r2SCAN+rVV10 predicts that the reaction Al-O + HF → Al-F + H-O of one molecule with one Al-O bond in vitreous MgAl2O4 (at one 1.75 Å bond picked for a low product, with the attacked Al bonded to 4 O, and the leaving O to 2 Al and 1 Mg at angles of 96° and 132° to the bond, before the molecule comes) (remark: a learned potential made the glass) has a Bader charge on Al at the site of attack of 2.47 e and a QTAIM charge of the leaving O atom of -1.66 e. r2SCAN+rVV10 gives the reaction Al-O + H2 → Al-H + H-O of one molecule with one Al-O bond in vitreous HfAl2O5 (at one 1.66 Å bond picked for a low transition state, with the attacked Al bonded to 4 O, and the leaving O to 2 Al at an angle of 139° to the bond, in the product) (remark: a learned potential made the glass; other bonds change too; the attacked bond doesn't fully break) a Bader charge on Al at the site of attack of 2.48 e, a QTAIM charge of the leaving O atom of -1.56 e, a partial charge (Bader) on the attacking H of the molecule of -0.75 e and an AIM charge on the hydrogen atom being transferred of 0.67 e.